Computed values

Crystal	Symmetry	Case	Method	Remark	Result
BiCuOTe (100) surface	P4/nmm	8.0 Å film	r²SCAN	-	electron affinity 3.6 eV
HfSe$_{3}$SnTe	Cm	two-dimensional crystal, 1 layer	WC	-	density of states within about 0.2 eV of the Fermi level 0.187 states/eV per atom
CGaLi	F-43m	-	GGA-PBEsol	-	birefringence (extraordinary less ordinary index) 0.000
FeSb2	Pnnm	(001) surface, 7.8 Å film	PW91	doubtful: it includes the strain energy of another functional's geometry	surface energy 1.1 J/m²
As$_{2}$GaIn	Cm	-	GGA-PBEsol	-	lattice constant a 13.78 Å; lattice constant b 4.156 Å; lattice constant c 7.219 Å; β of the conventional cell 99.92 °
CrSi$_{2}$Ti	Imm2	-	GGA-PBEsol	-	formation energy -0.4 eV per atom
thorite (thorium orthosilicate)	-	(110) surface plane, 10.1 Å film	HSE	-	computed smallest direct gap 5.812 eV
AsNbPTa	Imm2	-	MACE-MPA-0 (machine-learned potential)	-	volume 17 Å³ per atom
AgAs$_{4}$Au$_{3}$O$_{12}$	C2	-	PBE+D4	doubtful	hole mass (harmonic mean over directions) 4.693 m_e
Si$_{3}$Sn	I-42d	-	vdW-DF-cx	-	volume 19 Å³ per atom
Mg$_{2}$S$_{3}$SeZn$_{2}$	P3m1	-	HSEsol	-	computed widest gap near the Fermi level 2.899 eV; computed gap between filled and empty levels 2.899 eV
CaSi	-	(100) film, about 11 Å thick, with Sr for the outermost Ca	LDA	-	density of states within about 0.2 eV of the Fermi level 0.530 states/eV per atom